Relaxed structures from a DFT study of the aqueous cleavage of the Si-N bond of Si(NHSiH3)(NH2)2-NH2 (a cluster model of silicon nitride) by H3PO4 with H3O⁺; 3 further explicit waters, its parts already together

They can include metastable forms and fragments. Learned potentials proposed many of the starting structures.

The products' complex (22 H, 4 N, 8 O, 1 P and 2 Si atoms, charge +1, singlet), relaxed in B3LYP-D4 in a continuum of water:
37
pbc="F F F"
N -1.545 1.068 -0.521
Si -0.033 1.287 0.647
N 1.481 1.349 1.948
N 0.61 2.59 -0.271
Si 2.096 3.487 -0.249
N -0.693 -2.47 2.028
O 1.093 -2.551 -0.367
P 1.653 -1.042 -0.38
O 1.808 -0.552 -1.795
O 0.422 -0.282 0.299
O 2.849 -0.991 0.514
O -1.121 1.468 1.889
O -1.181 -2.551 -1.825
O -0.531 -0.206 -3.008
O -2.658 -1.569 0.26
H -1.264 0.838 -1.488
H -2.114 0.268 -0.201
H 1.651 2.25 2.407
H 1.294 0.682 2.705
H -0.453 -0.068 -3.964
H 2.251 4.269 1.006
H 3.279 2.594 -0.349
H 2.072 4.413 -1.405
H 0.058 -2.695 1.355
H -0.941 -3.303 2.572
H -1.034 -1.757 -2.403
H 2.368 1.025 1.541
H -0.808 1.652 2.786
H -1.423 -3.28 -2.415
H -1.521 -2.131 1.479
H -0.368 -1.733 2.661
H -2.27 -1.999 -0.541
H 0.286 -2.66 -0.947
H -2.161 1.885 -0.558
H 0.401 -0.283 -2.655
H 0.029 2.866 -1.063
H -3.578 -1.868 0.305

An intermediate (22 H, 4 N, 8 O, 1 P and 2 Si atoms, charge +1, singlet), relaxed in B3LYP-D4 in a continuum of water:
37
pbc="F F F"
N -1.658 1.018 0.382
Si -0.522 -0.43 0.673
N -1.785 -1.501 -0.366
N -0.751 -1.416 2.046
Si -0.054 -1.487 3.646
N 0.71 0.739 1.557
O 2.942 -0.705 -1.36
P 1.549 -0.292 -1.714
O 1.042 -1.211 -2.912
O 0.578 -0.703 -0.519
O 1.313 1.163 -2.046
O 3.271 -0.596 1.377
O -1.576 -0.705 -3.194
O 1.304 3.014 -0.09
O -1.261 1.824 -2.278
H -1.571 1.386 -0.603
H -2.65 0.781 0.509
H -1.852 -1.196 -1.355
H -2.74 -1.54 0.008
H -1.406 -2.188 1.913
H 1.366 -1.916 3.616
H -0.109 -0.154 4.298
H -0.854 -2.464 4.418
H 0.925 1.591 0.994
H 1.632 0.265 1.67
H -2.094 -0.907 -3.988
H 3.237 -1.5 1.724
H 2.195 3.357 0.074
H 0.416 1.088 2.476
H 3.215 -0.694 0.395
H -1.628 0.272 -3.059
H 0.076 -1.064 -3.129
H -1.484 1.821 0.998
H 1.398 2.396 -0.858
H -1.443 2.717 -2.608
H -1.457 -2.472 -0.412
H -0.273 1.706 -2.282

An intermediate (22 H, 4 N, 8 O, 1 P and 2 Si atoms, charge +1, singlet), relaxed in B3LYP-D4 in a continuum of water:
37
pbc="F F F"
N 0.722 -1.927 0.235
Si 0.618 -0.267 0.808
N -0.477 -0.921 2.319
N 1.74 0.453 1.899
Si 3.235 1.328 1.767
N 1.551 0.361 -0.776
O -0.939 0.706 -2.157
P -1.569 1.179 -0.87
O -1.384 2.757 -0.719
O -3.023 0.88 -0.652
O -0.744 0.591 0.357
O -3.512 -1.593 0.216
O -1.524 -2.773 -0.889
O 1.245 3.315 -0.854
O -1.439 -1.666 -3.187
H 1.43 -2.125 -0.474
H 0.819 -2.639 0.961
H -1.306 -1.418 1.978
H -0.831 -0.147 2.891
H 1.488 0.344 2.882
H 4.038 0.815 0.63
H 3.035 2.785 1.551
H 3.979 1.14 3.035
H 1.648 1.39 -0.803
H 2.477 -0.048 -0.932
H 0.009 -1.56 2.958
H 0.97 0.15 -1.6
H -3.525 -1.599 1.185
H -3.373 -0.64 -0.052
H -0.431 3.044 -0.788
H 1.539 3.812 -1.634
H -2.312 -2.333 -0.395
H -1.529 -2.385 -1.846
H 1.601 3.802 -0.093
H -0.644 -2.429 -0.445
H -1.29 -0.731 -2.859
H -2.292 -1.653 -3.648

An intermediate (22 H, 4 N, 8 O, 1 P and 2 Si atoms, charge +1, singlet), relaxed in B3LYP-D4 in a continuum of water:
37
pbc="F F F"
N 0.225 -2.783 0.406
Si 0.388 -1.091 0.418
N -0.196 -1.037 2.273
N 1.839 -0.173 0.757
Si 3.501 -0.611 0.442
N 0.817 -1.148 -1.509
O -2.075 0.213 -2.131
P -2.289 0.126 -0.579
O -2.806 1.508 -0.055
O -3.235 -0.971 -0.257
O -0.873 -0.025 0.061
O -1.037 3.316 0.378
O -2.887 -2.149 2.202
O 1.264 2.279 -0.677
O -0.251 1.851 -2.921
H 0.411 -3.373 -0.4
H -0.042 -3.331 1.218
H -0.253 -0.08 2.634
H 0.421 -1.553 2.908
H 1.786 0.306 1.661
H 3.997 -1.672 1.357
H 3.61 -1.106 -0.95
H 4.345 0.595 0.617
H 1.032 -0.219 -1.883
H 1.611 -1.749 -1.75
H -1.149 -1.441 2.371
H 0.023 -1.495 -2.057
H 0.337 2.038 -2.147
H -1.231 4.143 -0.09
H -2.102 2.242 0.088
H 1.525 1.457 -0.192
H -3.518 -1.75 2.821
H -3.094 -1.739 1.328
H 2.063 2.825 -0.727
H -0.171 3.003 0.014
H -1.371 0.884 -2.45
H -0.615 2.711 -3.182

An intermediate (22 H, 4 N, 8 O, 1 P and 2 Si atoms, charge +1, singlet), relaxed in B3LYP-D4 in a continuum of water:
37
pbc="F F F"
N -1.8 2.162 0.813
Si -0.32 0.921 0.776
N -1.26 -0.097 -0.548
N -0.869 -0.11 2.09
Si 0.028 -1.092 3.179
N 0.55 2.158 2.048
O 1.269 0.082 0.482
P 1.81 1.144 -0.577
O 2.087 0.463 -1.955
O 0.437 1.922 -0.573
O 3.008 1.91 -0.165
O 2.112 -2.532 0.134
O -1.446 1.019 -3.291
O -0.128 -2.738 -1.37
O 0.444 -1.001 -3.309
H -1.53 3.076 0.43
H -2.62 1.866 0.273
H -1.372 0.38 -1.46
H -2.201 -0.351 -0.232
H -1.874 -0.291 2.11
H 0.475 -2.398 2.618
H 1.249 -0.371 3.622
H -0.818 -1.393 4.363
H 0.771 3.077 1.651
H 1.436 1.778 2.395
H -0.822 0.284 -3.485
H 2.071 -3.008 0.977
H 0.691 -2.828 -0.819
H -0.031 2.317 2.877
H 1.865 -1.606 0.355
H -2.259 0.791 -3.765
H 1.388 -0.101 -2.433
H -2.143 2.33 1.766
H -0.514 -3.623 -1.448
H 0.21 -1.761 -2.711
H -0.797 -0.998 -0.744
H 0.901 -1.381 -4.076

An intermediate (22 H, 4 N, 8 O, 1 P and 2 Si atoms, charge +1, singlet), relaxed in B3LYP-D4 in a continuum of water:
37
pbc="F F F"
N -0.623 0.506 -1.394
Si 0.309 -1.065 -0.715
N 1.359 -2.537 0.08
N -1.048 -2.1 -0.939
Si -2.705 -1.869 -1.405
N 1.607 -0.782 -1.827
O 0.349 2.121 1.389
P 0.901 0.782 1.767
O 2.46 0.721 1.802
O 0.492 0.319 3.203
O 0.392 -0.329 0.802
O 3.314 1.156 -0.574
O 1.226 2.899 -1.072
O -2.313 1.594 0.913
O -2.098 0.254 3.327
H 0.011 1.32 -1.441
H -1.002 0.395 -2.34
H 1.52 -3.33 -0.551
H 0.904 -2.914 0.918
H -0.876 -3.078 -0.703
H -3.315 -3.212 -1.539
H -2.805 -1.144 -2.698
H -3.47 -1.081 -0.404
H 2.235 -1.55 -2.059
H 1.423 -0.242 -2.672
H -1.426 1.994 1.072
H 2.283 -2.212 0.383
H -0.522 0.264 3.326
H 0.885 2.814 -0.15
H 2.837 0.42 -1.039
H 2.889 0.913 0.88
H 2.768 1.94 -0.817
H 1.138 3.834 -1.31
H -1.394 0.814 -0.781
H -2.929 2.338 0.839
H -2.334 0.695 2.474
H -2.444 -0.649 3.255

The reactants' complex (22 H, 4 N, 8 O, 1 P and 2 Si atoms, charge +1, singlet), relaxed in B3LYP-D4 in a continuum of water:
37
pbc="F F F"
N -0.932 -0.186 1.227
Si 0.452 0.558 2.128
N 0.967 -0.311 3.46
N 0.022 2.148 2.475
Si -0.985 3.331 1.67
N 1.74 0.406 0.88
O 0.824 1.971 -1.127
P -0.243 1.437 -2.037
O -0.974 2.721 -2.658
O -1.25 0.505 -1.398
O 0.374 0.753 -3.336
O 1.103 -1.757 -2.837
O -1.416 -2.126 -1.91
O -0.596 -2.9 0.562
O 1.976 -2.137 -0.179
H -1.826 -0.045 1.716
H -0.818 -1.226 1.125
H 1.548 -1.144 3.384
H 0.524 -0.228 4.372
H 0.543 2.534 3.269
H -0.177 4.331 0.932
H -1.791 4.039 2.693
H -1.868 2.605 0.733
H 2.654 0.724 1.227
H 1.873 -0.578 0.503
H 1.488 1.014 0.045
H -1.74 2.514 -3.221
H -1.07 0.164 0.232
H 0.701 -0.185 -3.19
H 0.192 -2.093 -2.643
H 1.44 -2.288 -3.575
H -2.201 -2.371 -2.421
H -1.459 -1.141 -1.776
H -1.017 -2.8 -0.327
H -1.009 -3.668 0.984
H 1.801 -2.018 -1.138
H 1.152 -2.555 0.157
